Simulation summary

formula, theory, result
Br in place of one Si atom 4.5 Å below the Si-terminated hexagonal MoSi2(10-11) surface, rev-vdW-DF2, height of Br above the clean surface's top atoms -4.46 Å; displacement of Br from the lattice site 0.09 Å; distance from Br to the nearest Mo 2.58 Å; distance from Br to the nearest Si 2.74 Å; Bader charge of Br -0.53 e; largest displacement of a host atom 0.39 Å
one Br atom filling a monovacancy 4.6 Å beneath the Ru(10-10) surface, rev-vdW-DF2, height of Br above the clean surface's top atoms -4.54 Å; displacement of Br from the lattice site 0.17 Å; distance from Br to the nearest Ru 2.59 Å; Bader charge of Br -0.21 e; largest displacement of a host atom 0.12 Å